Calculated properties

We ran HSE06 + spin-orbit coupling on p-type conduction in K2CdPb in Cmcm, No. 63 and found that its Seebeck coefficient (1e+18 cm⁻³ doping, 300 K) is 609 uV/K, its Seebeck coefficient (1e+19 cm⁻³ doping, 300 K) is 415 uV/K, its Seebeck coefficient (1e+20 cm⁻³ doping, 300 K) is 223 uV/K and its Seebeck coefficient (1e+21 cm⁻³ doping, 300 K) is 75 uV/K.